Simulation summary

When missing O atom with S added, near the boundary of amorphous HfO<sub>2</sub> on amorphous In<sub>2</sub>O<sub>3</sub> (depth in a-In<sub>2</sub>O<sub>3</sub> = 2.4 Å, relative to interface 1) is calculated with HISS (remark: one site in one model; one charge is only metastable; the glass itself may hold the carrier; includes a wider rearrangement of the stack; its depth differs with its charge; the same calculation in HSE06 missed its lab check), the transition level above valence band of amorphous In2O3 (+2/+1) is 3.45 eV.